DFT-r2SCAN gives OsGa2 [Fddd] a shear modulus μ of 108 GPa and a Young's modulus E of 275 GPa.